Computed values

Co1 Fe6 Pd1 (space group R-3m), Ru incorporated on the Fe sublattice (Ru_Fe) (next to 1 Co, 10 Fe and 3 Pd), site fraction 1/24 by PET-OMat-S (machine-learned potential) → substitution energy 0.77 eV
Bi2 O4 Sr1 (space group C2/m), Ca incorporated on the Sr sublattice (Ca_Sr), site fraction 1/4 by rev-vdW-DF2 (remark: doubtful: it includes the strain energy of another functional's geometry) → substitution energy 0.08 eV